{"formula": "rhombohedral Y8Pt3PTe4", "sg": "No. 166", "xc": "r2SCAN+rVV10", "ρ × λ (worst axis) [×10⁻¹⁶ Ω m²]": 38.2}
{"formula": "triclinic CaZn2Ti8O19", "sg": "No. 1", "xc": "r²SCAN", "conduction-band density-of-states effective mass [mₑ]": 9.5, "effective density of states in the conduction band at 300 K [cm⁻³]": 7.3e+20, "energy offset of the second conduction band from the first [eV]": 0.01, "valence-band hole effective mass [mₑ]": 17, "m*_DOS,h [mₑ]": 10, "Nv at 300 K [cm⁻³]": 8.5e+20}
{"formula": "Rb2PaF6", "sg": "P42/mnm", "xc": "r²SCAN", "F 2p orbital occupancy per atom": 5.5, "DOS-weighted average of E − E_VBM over occupied F 2p states [eV]": -6.44}
{"formula": "monoclinic Cs2Na2NpSe4", "sg": "No. 12", "xc": "r2SCAN+rVV10", "μ0M [T]": 0.12}
{"formula": "cubic AgAuTe", "sg": "No. 216", "xc": "r²SCAN", "plasma energy ħω_p [eV]": 0.46, "√⟨v_F²⟩ [×10⁵ m/s]": 2.25, "ρ0 × λ [×10⁻¹⁶ Ω m²]": 584}
{"formula": "orthorhombic V2IrSi", "sg": "No. 71", "xc": "r²SCAN", "Fermi-level density of states g(EF) in the presence of SOC [per eV per atom]": 0.57, "cohesive energy with SOC [eV per atom]": 5.68}
{"formula": "BeF2", "sg": "P6222", "xc": "r2SCAN shifted to the HSE06 gap", "absorption threshold for vertical transitions at α = 1 μm⁻¹ [eV]": 11.17, "calculated absorption onset relative to the band gap [eV]": 0.74, "absorption threshold for vertical transitions at α = 10 μm⁻¹ [eV]": 11.53, "direct contribution to the absorption coefficient at 589 nm [per μm]": 0.00, "η_max of an ideal 0.5 μm thick solar cell (direct transitions only) [%]": 0.0}
{"formula": "cubic V2IrAl", "sg": "No. 216", "xc": "r2SCAN+SOC", "orbital moment μL of Ir for spins parallel to the a axis [μB]": 0.023, "orbital moment μL of Al for spins parallel to the a axis [μB]": -0.005}
{"formula": "hexagonal YCuSi", "sg": "No. 194", "xc": "r²SCAN", "EFG Vzz (Si) [×10²¹ V/m²]": 0.35, "Si-site field-gradient asymmetry parameter": 0.00}
{"formula": "rhombohedral SrMn(SO4)2", "sg": "No. 148", "xc": "r2SCAN+U", "mean atoms-in-molecules (AIM) basin volume for Sr [Å3]": 17.0, "mean atoms-in-molecules (AIM) basin volume for Mn [Å3]": 10.1, "mean atoms-in-molecules (AIM) basin volume for S [Å3]": 3.4, "mean atoms-in-molecules (AIM) basin volume for O [Å3]": 14.0}
{"formula": "tetragonal Pt5CdAs", "sg": "No. 123", "xc": "r²SCAN", "average interband contribution to Im(ε) in the 800–2500 nm range": 43}
{"formula": "rhombohedral La3Pt8Bi", "sg": "No. 160", "xc": "r²SCAN", "average interband contribution to Im(ε) in the 800–2500 nm range": 39}